DFT results

Crystal; Space group; Case; Method; Result
Ta2HfC; #65; under uniaxial strain of +3% in the [100] direction, other dimensions fixed; PET-MAD-S 1.6 (machine-learned potential); "strain energy Es 12.63 meV atom⁻¹; stress along the uniaxial loading direction (positive for tension) 8.168 GPa"
Y2NbVO8; I-4m2; +0.5% biaxial strain in the (110) plane; DFT-r2SCAN; "strain energy Es 0.333 meV atom⁻¹; mean in-plane normal stress in the tension-positive convention 0.893 GPa"
CdCu2GeS2Te2; #40; +1.6% (100) biaxial strain; DFT-r2SCAN; "longest Ge–neighbour distance in the first coordination sphere 2.620 Å; perpendicular strain ε⊥ along the (100) normal -1.224 %"
AlZnY; #194; -2.4% (0001) biaxial strain; DFT-r2SCAN; "strain energy Es 13.05 meV atom⁻¹; mean in-plane normal stress in the tension-positive convention -4.331 GPa"